First-principles data

ordered Mg0.5Cd0.5SiSbP (space group #5) was studied in HSE06 hybrid DFT (remark: doubtful: it includes the strain energy of another functional's geometry), where its excess enthalpy over a mechanical mixture of I-4 MgCdSi2P4 and I-4 MgCdSi2Sb4 equals 56.21 meV atom⁻¹.